Simulation summary

Compound, System, Functional, Remark, Result
Ni(CH3C(CH2)CH3)Cl adsorbed on Al-terminated Ni2Al3(10-11), -, rev-vdW-DF2, "this method missed its lab check; some starts fell apart, so it may be short-lived", "formation energy (against Ni(s), CH4(g), HCl(g) and H2(g)) -0.06 eV"
Ta(N(CH3)2) adsorbed on Al-terminated Al3Ta(110) precovered with 17.2 Al per nm², 1.4 nm² cell, r2SCAN+rVV10//rev-vdW-DF2, the same calculation in rev-vdW-DF2 missed its lab check on clean surfaces; the surface itself rearranges; an adsorbed state may be short-lived, "formation energy (against Ta(s), CH4(g), NH3(g) and H2(g)) 2.42 eV; change in adsorption energy from the clean surface (positive if weaker) -0.23 eV"
atomic H adsorbed on Mo(110) precovered with 2.3 acac per nm², "1.75 nm² cell, acac: acetylacetonate", optB88-vdW//rev-vdW-DF2, the same calculation in rev-vdW-DF2 missed its lab check on clean surfaces; the layer has a lower arrangement that the search missed, formation energy (against H2(g)) -0.51 eV
Co/Si-terminated CoSi2(110) with adsorbed CHCHCHCHCH, -, optB88-vdW//rev-vdW-DF2, the same calculation in rev-vdW-DF2 missed its lab check, formation energy (against CH4(g) and H2(g)) 4.91 eV
interstitial O in amorphous Ga-Zn oxide (Ga:Zn = 5:1), "at a site where it rests at charge 0 as a peroxide ion, with O bonded to Ga at 1.98 Å, Zn at 2.02 Å, and O bonded to Ga at 1.89 Å, Zn at 2.06 Å, Fermi level at the conduction band minimum, against ½O2", r2SCAN, "a learned potential made the glass; not checked against measurements, and a related check on crystals missed; one site in one model; includes a lasting rearrangement of the glass", formation energy (charge 0) 0.80 eV
CH3-precovered Ru(0001) (5.9 CH3 per nm²) with adsorbed COOH, 1.02 nm² cell, optB88-vdW//rev-vdW-DF2, the same calculation in rev-vdW-DF2 missed its lab check on clean surfaces, "formation energy (against H2O(g), CH4(g) and H2(g)) 0.79 eV; change in adsorption energy from the clean surface (positive if weaker) -0.17 eV"
Ru(tmm) adsorbed on Al/Ru-terminated RuAl(110), tmm: trimethylenemethane, optB88-vdW//rev-vdW-DF2, the same calculation in rev-vdW-DF2 missed its lab check, "formation energy (against Ru(s), CH4(g) and H2(g)) 3.92 eV"
atomic P adsorbed on Pt(111), -, RPBE//rev-vdW-DF2, the same calculation in rev-vdW-DF2 missed its lab check, formation energy (against PH3(g) and H2(g)) -1.87 eV